HSE06 hybrid DFT gives the Mg–B complex (Mg_Si–B_Si) in 4H-carborundum (on the quasi-cubic site of Si and the quasi-cubic site of Si, net spin 2 μB at charge +1 and 3 μB at charge 0) (remark: the spin is unsure; a lower electronic state was found; such values missed their lab check) a ΔE_rel at q = +1, initial geometry q = 0 of 0.54 eV, an electron–phonon coupling strength (Huang–Rhys factor) in charge state +1, from the geometry of charge state 0 of 13, an effective harmonic phonon energy of the q = +1 potential energy curve in the +1/0 configuration coordinate diagram of 36 meV, a ΔE_rel at q = 0, initial geometry q = +1 of 2.12 eV, an electron–phonon coupling strength (Huang–Rhys factor) in charge state 0, from the geometry of charge state +1 of 36 and an effective harmonic phonon energy of the q = 0 potential energy curve in the +1/0 configuration coordinate diagram of 57 meV. DD-r2SCAN predicts that Mg on Si's site next to P on Si's site in α-quartz SiO2 (P3221) (net spin 1 μB at charge +2 and 0 μB at charge +1) (remark: it has rearranged away from the named sites; such values missed their lab check) has a ΔE_rel at q = +2, initial geometry q = +1 of 1.68 eV, an electron–phonon coupling strength (Huang–Rhys factor) in charge state +2, from the geometry of charge state +1 of 47, an effective harmonic phonon energy of the q = +2 potential energy curve in the +2/+1 configuration coordinate diagram of 30 meV, a ΔE_rel at q = +1, initial geometry q = +2 of 1.81 eV, an electron–phonon coupling strength (Huang–Rhys factor) in charge state +1, from the geometry of charge state +2 of 47 and an effective harmonic phonon energy of the q = +1 potential energy curve in the +2/+1 configuration coordinate diagram of 33 meV. DD-r2SCAN gives a Sc dopant on an Y site in cubic yttrium sesquioxide (Ia3̄) (on the Y site with 6 O neighbours at a mean 2.28 Å, net spin 0 μB at charge 0 and 1 μB at charge -1) (remark: such values missed their lab check) a ΔE_rel at q = 0, initial geometry q = -1 of 1.42 eV, an electron–phonon coupling strength (Huang–Rhys factor) in charge state 0, from the geometry of charge state -1 of 37, an effective harmonic phonon energy of the q = 0 potential energy curve in the 0/-1 configuration coordinate diagram of 34 meV and an effective harmonic phonon energy of the q = -1 potential energy curve in the 0/-1 configuration coordinate diagram of 34 meV. DD-r2SCAN gives the vacancy–F complex (V_O–F_O) in α-aluminum(III) oxide (net spin 1 μB at charge +2 and 0 μB at charge +1) (remark: the pair isn't bound at some charges; such values missed their lab check) a ΔE_rel at q = +2, initial geometry q = +1 of 1.76 eV, an electron–phonon coupling strength (Huang–Rhys factor) in charge state +2, from the geometry of charge state +1 of 28, an effective harmonic phonon energy of the q = +2 potential energy curve in the +2/+1 configuration coordinate diagram of 56 meV, a ΔE_rel at q = +1, initial geometry q = +2 of 1.67 eV, an electron–phonon coupling strength (Huang–Rhys factor) in charge state +1, from the geometry of charge state +2 of 27 and an effective harmonic phonon energy of the q = +1 potential energy curve in the +2/+1 configuration coordinate diagram of 54 meV. DD-r2SCAN predicts that the vacancy–Al complex (V_O–Al_Ga) in beta-gallium sesquioxide (on the Ga site with 6 O neighbours at a mean 2.00 Å and the O site with 4 Ga neighbours at a mean 2.01 Å, net spin 0 μB at charge +2 and 1 μB at charge +1, in a metastable form at charge +1) (remark: one charge is never the lowest (negative U); it has rearranged away from the named sites; the pair isn't bound at some charges; from an extrapolated curve; such values missed their lab check) has a ΔE_rel at q = +1, initial geometry q = +2 of 0.95 eV and an electron–phonon coupling strength (Huang–Rhys factor) in charge state +1, from the geometry of charge state +2 of 29. HSE06 hybrid DFT gives the vacancy–P complex (V_Ge–P_Si) in zinc-blende SiGe (an ordered alloy, net spin 0 μB at charge -1 and 1 μB at charge -2) (remark: the same atoms are lower as another defect; such values missed their lab check) a ΔE_rel at q = -1, initial geometry q = -2 of 0.15 eV, an electron–phonon coupling strength (Huang–Rhys factor) in charge state -1, from the geometry of charge state -2 of 9.9, an effective harmonic phonon energy of the q = -1 potential energy curve in the -1/-2 configuration coordinate diagram of 15 meV, a ΔE_rel at q = -2, initial geometry q = -1 of 0.11 eV, an electron–phonon coupling strength (Huang–Rhys factor) in charge state -2, from the geometry of charge state -1 of 9.0 and an effective harmonic phonon energy of the q = -2 potential energy curve in the -1/-2 configuration coordinate diagram of 12 meV. DD-r2SCAN predicts that a Se dopant on an O site in zinc monoxide (net spin 1 μB at charge +1 and 0 μB at charge 0) (remark: such values missed their lab check) has a ΔE_rel at q = +1, initial geometry q = 0 of 0.55 eV, an electron–phonon coupling strength (Huang–Rhys factor) in charge state +1, from the geometry of charge state 0 of 18, an effective harmonic phonon energy of the q = +1 potential energy curve in the +1/0 configuration coordinate diagram of 23 meV, a ΔE_rel at q = 0, initial geometry q = +1 of 0.68 eV, an electron–phonon coupling strength (Huang–Rhys factor) in charge state 0, from the geometry of charge state +1 of 20 and an effective harmonic phonon energy of the q = 0 potential energy curve in the +1/0 configuration coordinate diagram of 27 meV. DD-r2SCAN gives a N dopant on an O site in A-type lanthanum sesquioxide (net spin 1 μB at charge +2 and 0 μB at charge +1) (remark: one charge is never the lowest (negative U); such values missed their lab check) a ΔE_rel at q = +2, initial geometry q = +1 of 1.32 eV, an electron–phonon coupling strength (Huang–Rhys factor) in charge state +2, from the geometry of charge state +1 of 42, an effective harmonic phonon energy of the q = +2 potential energy curve in the +2/+1 configuration coordinate diagram of 27 meV, a ΔE_rel at q = +1, initial geometry q = +2 of 1.28 eV, an electron–phonon coupling strength (Huang–Rhys factor) in charge state +1, from the geometry of charge state +2 of 44 and an effective harmonic phonon energy of the q = +1 potential energy curve in the +2/+1 configuration coordinate diagram of 25 meV.